Relaxed structures from a DFT study of interstitial Zn at the Al core of the 30° Shockley partial in AlSb (F-43m)

They can include metastable forms and reference structures, such as a clean host or a free molecule. Learned potentials proposed many of the starting structures, and made any amorphous part.

The defect in the dipole's cell (Al288Sb288Zn, charge +1, net moment 1 μB), relaxed in r2SCAN:
577
Lattice="23.3494 -21.4254 1.0394 22.1577 21.4254 -0.9375 0 0 17.4789" pbc="T T T"
Sb 13.611 10.245 -0.398
Al 16.153 11.125 -0.262
Al 31.29 11.139 -0.329
Sb 18.729 6.681 -0.21
Sb 26.305 6.667 -0.176
Al 21.257 7.561 -0.174
Al 28.817 7.556 -0.234
Sb 21.228 10.235 -0.19
Sb 28.787 10.226 -0.24
Al 23.753 11.12 -0.184
Sb 16.184 13.809 -0.236
Al 18.725 14.69 -0.157
Al 26.272 14.685 -0.18
Sb 23.866 3.103 -0.088
Al 18.799 4.009 -0.137
Al 26.377 3.997 -0.113
Sb 23.755 13.795 -0.147
Sb 18.795 17.368 -0.065
Sb 26.299 17.36 -0.097
Al 23.996 0.432 0.044
Al 16.573 0.454 0.049
Al 21.334 18.278 -0.039
Sb 14.118 -0.491 0.137
Al 14.142 -3.173 0.3
Al 29.264 -3.128 0.261
Sb 31.908 -7.568 0.425
Sb 34.459 -3.928 0.429
Al 11.684 -6.87 0.5
Al 34.442 -6.637 0.528
Sb 11.712 -4.241 0.508
Sb 9.134 -7.633 0.642
Al 6.644 -3.154 0.772
Al 37.018 -3.1 0.89
Sb 6.698 -0.461 0.932
Al 4.25 0.483 1.044
Sb 44.906 -0.467 1.165
Al 42.413 0.449 1.23
Sb 37.196 -0.42 1.337
Sb 4.61 3.139 1.32
Al 7.178 4.008 1.395
Sb 7.238 6.688 1.496
Al 37.596 4.084 1.607
Sb 37.619 6.742 1.651
Al 9.789 7.543 1.704
Sb 12.44 3.07 1.827
Sb 35.077 3.266 1.806
Al 32.577 7.625 1.809
Sb 32.566 10.282 1.833
Al 12.344 11.163 1.763
Sb 14.91 6.679 1.87
Sb 30.089 6.679 1.941
Sb 17.429 10.243 1.936
Sb 10.437 -0.673 1.997
Al 14.968 4.002 1.954
Al 30.147 4.005 2.01
Sb 22.524 6.669 2.019
Al 17.446 7.565 1.961
Al 25.043 7.555 2.01
Sb 25.011 10.227 1.997
Al 19.963 11.125 1.993
Al 27.528 11.112 1.953
Sb 19.979 13.802 2.031
Sb 27.52 13.783 1.987
Al 22.507 14.694 2.049
Sb 32.739 -0.464 2.128
Sb 20.074 3.111 2.071
Sb 27.646 3.105 2.074
Al 22.595 3.997 2.085
Sb 22.561 17.37 2.14
Al 25.085 18.278 2.116
Sb 25.295 -0.464 2.226
Al 20.237 0.444 2.247
Al 27.8 0.434 2.194
Sb 17.73 -0.453 2.294
Al 12.821 0.444 2.254
Sb 20.406 -18.298 2.393
Al 22.927 -17.39 2.357
Sb 22.993 -14.716 2.441
Sb 22.927 -4.019 2.378
Al 17.877 -3.125 2.406
Al 25.447 -3.134 2.386
Al 17.976 -13.805 2.503
Al 25.522 -13.826 2.452
Sb 17.976 -11.136 2.532
Sb 25.546 -11.149 2.484
Al 20.494 -10.251 2.484
Al 28.079 -10.265 2.532
Sb 20.47 -7.578 2.467
Sb 28.071 -7.586 2.503
Al 22.99 -6.692 2.451
Sb 15.377 -4.034 2.5
Sb 30.561 -4.016 2.487
Al 33.089 -3.097 2.547
Al 15.42 -6.708 2.55
Al 30.604 -6.696 2.586
Al 10.399 -3.287 2.62
Sb 33.165 -11.184 2.692
Al 12.935 -10.289 2.675
Sb 12.921 -7.628 2.71
Sb 35.716 -7.562 2.745
Al 35.049 0.719 2.659
Al 7.872 -6.759 2.842
Sb 7.885 -4.096 2.905
Al 38.264 -6.703 2.974
Al 8.163 0.454 3.001
Sb 38.323 -4.016 3.061
Al 40.89 -3.148 3.164
Sb 3.083 -0.465 3.237
Al 0.592 0.456 3.299
Sb 41.147 -0.476 3.385
Al 38.663 0.429 3.512
Sb 8.502 3.079 3.563
Sb 38.805 3.118 3.751
Al 11.079 3.907 3.945
Sb 11.074 6.612 3.918
Al 36.367 7.61 3.86
Al 33.848 4.176 4.022
Sb 33.829 6.813 3.992
Al 13.609 7.548 4.031
Sb 13.611 10.245 3.974
Al 31.305 11.139 4.039
Al 28.827 7.567 4.132
Sb 28.795 10.237 4.127
Al 16.15 11.135 4.107
Sb 16.171 13.821 4.135
Sb 16.255 3.11 4.18
Sb 31.413 3.103 4.182
Al 18.79 3.998 4.237
Sb 18.722 6.673 4.161
Sb 26.315 6.67 4.191
Al 21.252 7.557 4.197
Sb 21.229 10.233 4.179
Al 23.754 11.123 4.186
Sb 23.766 13.8 4.221
Al 18.714 14.696 4.216
Al 26.287 14.693 4.189
Al 31.513 0.412 4.345
Sb 23.872 3.105 4.278
Al 26.381 3.997 4.254
Sb 18.772 17.374 4.315
Sb 26.341 17.373 4.27
Al 21.309 18.278 4.336
Sb 21.534 -0.458 4.421
Sb 29.018 -0.467 4.417
Al 16.408 0.446 4.447
Al 24.036 0.436 4.403
Sb 24.167 -18.292 4.537
Al 19.157 -17.393 4.594
Al 26.704 -17.388 4.552
Sb 26.781 -14.712 4.641
Al 21.735 -13.822 4.633
Sb 24.257 -7.583 4.645
Sb 19.149 -4.022 4.587
Sb 26.727 -4.028 4.593
Al 21.659 -3.128 4.555
Al 29.251 -3.13 4.638
Sb 13.879 -0.473 4.564
Sb 19.215 -14.717 4.672
Al 29.321 -13.828 4.711
Sb 21.75 -11.146 4.666
Sb 29.358 -11.145 4.731
Al 16.72 -10.256 4.729
Al 24.275 -10.258 4.665
Sb 16.697 -7.588 4.719
Al 19.209 -6.694 4.654
Al 26.786 -6.702 4.674
Al 14.099 -3.143 4.674
Sb 14.214 -11.162 4.826
Sb 31.914 -7.563 4.794
Sb 34.481 -3.917 4.79
Al 31.899 -10.26 4.852
Al 11.625 -6.698 4.878
Al 34.448 -6.625 4.895
Sb 11.591 -4.001 4.892
Sb 9.129 -7.62 5.012
Al 6.709 -3.16 5.137
Sb 6.976 -0.477 5.242
Al 37.063 -3.111 5.254
Al 35.103 0.715 5.299
Al 4.447 0.452 5.375
Sb 44.818 -0.465 5.556
Al 42.322 0.451 5.632
Sb 37.426 -0.479 5.699
Sb 4.64 3.124 5.679
Al 7.196 3.999 5.745
Sb 7.248 6.682 5.853
Al 37.608 4.092 5.959
Sb 37.629 6.749 6.025
Sb 35.118 3.24 6.139
Al 9.795 7.543 6.066
Al 12.342 11.168 6.133
Sb 12.399 3.044 6.22
Sb 14.898 6.661 6.244
Al 32.576 7.626 6.207
Sb 32.566 10.283 6.214
Al 14.945 3.977 6.333
Sb 30.085 6.682 6.31
Al 17.437 7.556 6.33
Sb 17.425 10.237 6.301
Al 27.527 11.107 6.324
Sb 20.081 3.112 6.438
Sb 27.64 3.104 6.445
Al 30.138 4.01 6.35
Sb 22.527 6.669 6.387
Al 25.046 7.553 6.376
Sb 25.01 10.225 6.366
Al 19.96 11.121 6.36
Sb 19.98 13.799 6.394
Sb 27.515 13.777 6.363
Al 22.508 14.694 6.413
Sb 32.946 -0.405 6.488
Al 22.601 3.997 6.453
Sb 22.567 17.371 6.497
Al 25.092 18.283 6.47
Sb 17.76 -0.459 6.596
Sb 25.272 -0.466 6.616
Al 20.259 0.443 6.58
Al 27.769 0.433 6.59
Al 22.912 -17.39 6.73
Sb 20.385 -18.297 6.768
Sb 22.987 -14.714 6.812
Al 25.515 -13.818 6.824
Sb 20.468 -7.577 6.843
Al 22.988 -6.693 6.825
Sb 15.379 -4.041 6.841
Sb 22.924 -4.02 6.755
Al 17.879 -3.13 6.76
Al 25.443 -3.135 6.759
Al 12.666 0.426 6.806
Al 17.982 -13.8 6.873
Sb 17.979 -11.132 6.907
Sb 25.547 -11.141 6.853
Al 28.081 -10.257 6.904
Al 20.496 -10.248 6.857
Sb 28.08 -7.577 6.873
Al 15.426 -6.714 6.905
Sb 30.586 -3.996 6.85
Al 33.117 -3.058 6.9
Al 12.935 -10.294 7.01
Sb 12.924 -7.634 7.005
Al 30.615 -6.681 6.953
Sb 33.166 -11.185 7.06
Sb 35.711 -7.559 7.117
Al 7.867 -6.77 7.221
Al 10.374 -3.283 7.195
Sb 7.864 -4.11 7.312
Al 38.257 -6.702 7.359
Sb 38.307 -4.018 7.463
Al 40.868 -3.138 7.549
Sb 3.122 -0.457 7.528
Al 0.624 0.457 7.613
Al 8.003 0.482 7.557
Sb 10.37 -0.666 7.81
Sb 41.058 -0.46 7.812
Al 38.56 0.481 7.952
Sb 8.463 3.11 7.954
Sb 38.788 3.151 8.134
Al 36.363 7.621 8.228
Al 11.056 3.923 8.327
Sb 11.065 6.622 8.291
Sb 13.611 10.246 8.342
Al 33.857 4.064 8.354
Sb 33.853 6.731 8.356
Al 13.604 7.551 8.401
Al 31.293 11.135 8.41
Sb 16.276 3.11 8.546
Sb 31.387 3.134 8.541
Sb 18.728 6.682 8.528
Al 28.82 7.554 8.504
Sb 21.228 10.235 8.548
Sb 28.789 10.224 8.499
Al 16.153 11.127 8.476
Sb 16.182 13.81 8.502
Al 31.597 0.474 8.634
Al 18.799 4.01 8.602
Al 26.38 3.995 8.626
Sb 26.307 6.666 8.563
Al 21.257 7.561 8.564
Al 23.753 11.12 8.554
Sb 23.754 13.795 8.592
Al 18.722 14.694 8.581
Al 26.272 14.685 8.559
Sb 26.298 17.36 8.642
Sb 23.868 3.102 8.652
Sb 18.791 17.371 8.672
Al 21.331 18.28 8.7
Sb 21.49 -0.456 8.802
Sb 29.096 -0.457 8.756
Al 24.001 0.431 8.784
Al 16.573 0.454 8.789
Sb 24.175 -18.293 8.896
Al 26.713 -17.391 8.907
Al 21.646 -3.126 8.926
Sb 14.118 -0.492 8.877
Al 19.15 -17.39 8.974
Sb 19.214 -14.714 9.045
Sb 26.784 -14.715 9.001
Al 21.734 -13.821 9.006
Sb 21.755 -11.145 9.037
Al 24.279 -10.256 9.036
Sb 24.264 -7.58 9.014
Al 19.196 -6.69 9.026
Al 26.792 -6.696 9.042
Sb 19.133 -4.016 8.959
Sb 26.739 -4.02 8.96
Al 14.142 -3.173 9.04
Al 29.266 -3.124 8.998
Al 29.327 -13.839 9.073
Sb 29.359 -11.154 9.098
Al 16.709 -10.254 9.1
Sb 16.681 -7.583 9.093
Sb 14.191 -11.137 9.197
Al 31.898 -10.263 9.22
Sb 31.91 -7.566 9.164
Al 11.685 -6.871 9.239
Sb 11.712 -4.242 9.248
Sb 34.462 -3.916 9.163
Al 34.441 -6.623 9.267
Sb 9.136 -7.636 9.381
Al 6.643 -3.154 9.511
Al 37.025 -3.078 9.644
Sb 6.697 -0.461 9.67
Al 4.249 0.483 9.781
Sb 44.897 -0.465 9.902
Al 42.399 0.447 9.966
Sb 37.206 -0.416 10.095
Sb 4.609 3.139 10.059
Al 7.178 4.008 10.134
Sb 7.237 6.688 10.236
Al 37.585 4.086 10.353
Sb 37.622 6.744 10.393
Al 9.789 7.543 10.443
Al 32.583 7.619 10.546
Al 12.343 11.165 10.503
Sb 12.44 3.07 10.566
Sb 35.077 3.263 10.554
Sb 14.91 6.679 10.608
Sb 32.568 10.278 10.572
Sb 10.436 -0.674 10.735
Al 14.968 4.002 10.693
Al 30.148 4.008 10.745
Sb 30.091 6.68 10.681
Al 17.446 7.565 10.7
Al 25.043 7.555 10.748
Sb 17.429 10.243 10.674
Sb 25.011 10.227 10.735
Al 19.963 11.125 10.731
Al 27.528 11.112 10.692
Sb 27.52 13.783 10.726
Sb 20.074 3.112 10.81
Sb 27.649 3.105 10.815
Al 22.596 3.997 10.824
Sb 22.524 6.669 10.758
Sb 19.978 13.802 10.768
Al 22.506 14.694 10.787
Sb 32.747 -0.46 10.879
Al 27.812 0.434 10.93
Sb 22.561 17.37 10.878
Al 25.085 18.278 10.854
Sb 17.731 -0.453 11.033
Sb 25.303 -0.463 10.966
Al 12.821 0.444 10.994
Al 20.237 0.444 10.986
Sb 20.401 -18.299 11.132
Al 22.923 -17.391 11.096
Sb 22.928 -4.018 11.118
Al 17.877 -3.125 11.145
Al 25.449 -3.133 11.124
Sb 22.992 -14.717 11.18
Al 17.976 -13.803 11.244
Al 25.521 -13.826 11.191
Sb 25.546 -11.149 11.223
Al 20.495 -10.249 11.224
Sb 20.471 -7.577 11.206
Sb 28.071 -7.586 11.243
Al 22.991 -6.691 11.19
Sb 15.377 -4.034 11.239
Sb 30.562 -4.017 11.225
Sb 17.978 -11.134 11.272
Al 28.078 -10.265 11.271
Al 15.421 -6.708 11.29
Al 30.603 -6.696 11.324
Al 33.087 -3.09 11.28
Al 35.067 0.717 11.308
Sb 33.165 -11.184 11.432
Al 12.935 -10.289 11.414
Al 10.399 -3.287 11.359
Sb 12.921 -7.628 11.45
Sb 35.715 -7.56 11.483
Al 7.872 -6.76 11.579
Sb 7.885 -4.096 11.644
Al 38.265 -6.709 11.717
Al 8.162 0.454 11.74
Sb 38.326 -4.027 11.804
Al 40.89 -3.149 11.905
Sb 3.082 -0.465 11.974
Al 0.592 0.456 12.034
Sb 41.151 -0.478 12.134
Al 38.659 0.404 12.232
Sb 8.501 3.079 12.302
Sb 38.805 3.101 12.486
Al 36.369 7.612 12.598
Al 11.078 3.907 12.684
Al 33.856 4.183 12.738
Sb 11.074 6.611 12.657
Sb 33.83 6.819 12.739
Sb 13.611 10.244 12.712
Al 13.609 7.548 12.77
Al 16.151 11.13 12.848
Al 31.305 11.139 12.775
Sb 16.255 3.11 12.919
Sb 31.418 3.118 12.923
Sb 18.722 6.673 12.9
Sb 26.315 6.671 12.93
Al 21.252 7.558 12.936
Al 28.826 7.568 12.87
Sb 21.229 10.233 12.918
Sb 28.795 10.238 12.867
Al 23.754 11.123 12.924
Sb 16.175 13.814 12.876
Al 26.287 14.693 12.928
Sb 23.872 3.106 13.018
Al 18.79 3.999 12.976
Al 26.38 3.998 12.992
Sb 23.766 13.8 12.96
Al 18.716 14.691 12.956
Sb 26.341 17.373 13.008
Al 24.036 0.436 13.139
Al 31.513 0.433 13.066
Sb 18.776 17.369 13.052
Al 21.312 18.276 13.076
Sb 21.534 -0.457 13.159
Sb 29.023 -0.465 13.165
Al 16.407 0.446 13.186
Sb 24.166 -18.292 13.274
Al 19.152 -17.397 13.334
Al 26.704 -17.388 13.291
Sb 19.15 -4.021 13.326
Sb 26.73 -4.026 13.333
Al 21.659 -3.128 13.294
Sb 13.879 -0.473 13.303
Sb 19.215 -14.72 13.411
Sb 26.781 -14.712 13.38
Al 21.734 -13.823 13.373
Al 29.321 -13.828 13.45
Sb 21.751 -11.146 13.406
Al 24.276 -10.258 13.404
Sb 24.258 -7.582 13.384
Al 19.209 -6.693 13.393
Al 26.787 -6.701 13.413
Al 14.098 -3.142 13.414
Al 29.255 -3.129 13.374
Sb 29.358 -11.145 13.47
Al 16.721 -10.255 13.469
Sb 16.698 -7.587 13.459
Sb 31.914 -7.562 13.533
Sb 34.481 -3.914 13.527
Sb 14.215 -11.16 13.567
Al 31.899 -10.259 13.591
Al 11.625 -6.697 13.617
Al 34.449 -6.625 13.633
Sb 11.59 -4.001 13.631
Sb 9.129 -7.619 13.75
Al 6.709 -3.16 13.875
Al 35.123 0.723 13.947
Al 37.064 -3.116 13.991
Sb 6.976 -0.477 13.981
Al 4.447 0.452 14.113
Sb 44.828 -0.467 14.296
Al 42.336 0.45 14.366
Sb 4.64 3.124 14.418
Sb 37.431 -0.481 14.451
Al 7.196 3.999 14.484
Sb 7.248 6.681 14.593
Al 37.622 4.084 14.693
Sb 37.628 6.742 14.763
Al 9.795 7.543 14.805
Sb 35.119 3.245 14.887
Al 32.57 7.636 14.943
Al 12.343 11.165 14.871
Sb 12.399 3.044 14.959
Sb 14.898 6.66 14.983
Sb 17.426 10.234 15.042
Sb 32.563 10.291 14.953
Al 14.945 3.977 15.072
Al 30.136 4.014 15.089
Sb 22.526 6.669 15.126
Sb 30.083 6.686 15.051
Al 17.437 7.554 15.07
Al 25.045 7.554 15.114
Sb 25.01 10.225 15.105
Al 19.961 11.119 15.1
Al 27.527 11.108 15.063
Sb 19.982 13.797 15.134
Sb 27.514 13.777 15.102
Sb 32.96 -0.404 15.245
Sb 20.08 3.112 15.177
Sb 27.638 3.107 15.185
Al 22.6 3.997 15.192
Al 22.51 14.692 15.152
Sb 22.569 17.369 15.237
Al 25.093 18.283 15.209
Sb 17.76 -0.459 15.335
Al 20.259 0.444 15.318
Al 27.759 0.436 15.327
Sb 25.265 -0.467 15.354
Sb 20.389 -18.298 15.505
Al 22.914 -17.389 15.469
Sb 22.923 -4.021 15.494
Al 17.879 -3.13 15.499
Al 25.442 -3.136 15.498
Al 12.666 0.425 15.546
Sb 22.988 -14.714 15.551
Al 17.982 -13.803 15.611
Al 25.516 -13.817 15.563
Sb 17.978 -11.134 15.647
Sb 25.548 -11.14 15.592
Al 28.082 -10.255 15.644
Al 20.496 -10.25 15.596
Sb 20.468 -7.578 15.583
Sb 28.082 -7.574 15.612
Al 15.426 -6.713 15.644
Al 22.988 -6.693 15.564
Sb 15.379 -4.04 15.58
Sb 30.588 -3.99 15.59
Al 33.127 -3.073 15.648
Al 12.934 -10.291 15.749
Sb 12.924 -7.632 15.744
Al 30.618 -6.678 15.692
Sb 33.167 -11.185 15.799
Sb 35.712 -7.561 15.854
Al 10.373 -3.283 15.934
Al 7.867 -6.77 15.96
Al 38.261 -6.709 16.097
Sb 7.863 -4.11 16.051
Sb 38.313 -4.024 16.196
Al 40.877 -3.147 16.287
Sb 3.127 -0.457 16.268
Al 8.002 0.482 16.296
Al 0.63 0.457 16.353
Sb 10.37 -0.666 16.55
Sb 41.089 -0.471 16.553
Al 38.6 0.47 16.675
Sb 8.463 3.11 16.694
Sb 38.795 3.141 16.871
Sb 11.065 6.622 17.031
Al 36.365 7.623 16.964
Zn 35.056 0.857 17.094
Al 11.056 3.923 17.066
Al 33.848 4.09 17.095
Sb 33.849 6.752 17.094
Al 13.604 7.55 17.14
Sb 16.276 3.11 17.286
Sb 31.387 3.132 17.28
Al 31.567 0.47 17.383
Sb 21.487 -0.456 17.541
Sb 29.073 -0.462 17.495
Sb 24.177 -18.293 17.635
Al 26.715 -17.391 17.647
Al 19.159 -17.392 17.712
Sb 26.785 -14.715 17.74
Al 21.735 -13.822 17.745
Sb 19.132 -4.017 17.698
Sb 26.737 -4.022 17.7
Al 21.645 -3.126 17.665
Sb 19.214 -14.716 17.784
Al 29.327 -13.84 17.812
Sb 29.359 -11.154 17.837
Sb 21.754 -11.146 17.776
Al 16.709 -10.253 17.839
Al 24.279 -10.257 17.776
Sb 16.681 -7.582 17.832
Sb 24.264 -7.581 17.753
Al 19.196 -6.69 17.765
Al 26.792 -6.697 17.782
Sb 14.192 -11.136 17.935
Al 31.897 -10.265 17.959
